Si0.75Ge0.15625Sn0.09375/Si interface, coherently strained to (001)-oriented Si by HSE06 + SOC → electron barrier from Si0.75Ge0.15625Sn0.09375 into Si -0.017 eV, hole barrier from Si0.75Ge0.15625Sn0.09375 into Si 0.543 eV, calculated energy gap of Si0.75Ge0.15625Sn0.09375 0.597 eV, calculated energy gap of Si 1.123 eV